vdW-DF3-opt2 run on spinel HgCr2S4 finished: E_form = -0.6 eV per atom
revTPSS run on 9R-BaRuO3 in R-3m finished: E_form = -1.9 eV per atom
PBEsol run on rhombohedral TiF3 finished: E_form = -3.3 eV per atom; vs observed: formation enthalpy = -343.1 kcal/mol (298 K)
PBE+D3 run on chalcopyrite AgInSe2 finished: E_form = -0.3 eV per atom; vs observed: formation enthalpy = -241.8 kJ/mol
SCAN run on C11b Hf2Cu finished: E_form = -0.2 eV per atom
PBE+D3 run on cubic Gd2O3 finished: E_form = -3.5 eV per atom; vs observed: formation enthalpy = -1819.6 kJ/mol (298.15 K)
vdW-DF3-opt2 run on zinc-blende BSb finished: E_form = 0.4 eV per atom
revPBE run on rock-salt CoO in Fm-3m finished: E_form = -0.5 eV per atom; vs observed: formation enthalpy = -239.3 kJ/mol (cubic, 298 K)